Calculated properties

Formula & Space group & System & Theory & Result \\
\hline
ordered Sn0.25Si0.75Pb2 & No. 156 & - & PBEsol & density of states within about 0.4 eV of the Fermi level 0.517 states/eV per atom \\
Pt1 Se2 Zr6 & No. 189 & - & r²SCAN & density 8.229 g/cm³; mean distance to the nearest neighbour 2.796 Å; lattice constant a 7.524 Å; lattice constant c 3.705 Å; mean distance from the Pt site to its 6 nearest neighbours 2.678 Å \\
Cl1 I1 Zr1 & No. 1 & Cm-ordered & RPA@r²SCAN & energy relative to the C2/m order 33.11 meV/atom \\
Al3 Co4 Pt1 & No. 99 & - & PET-OMat-S (machine-learned potential) & elastic constant C11 153.7 GPa; elastic constant C12 183.3 GPa; elastic constant C13 133.1 GPa; elastic constant C33 222.5 GPa; elastic constant C44 100.7 GPa \\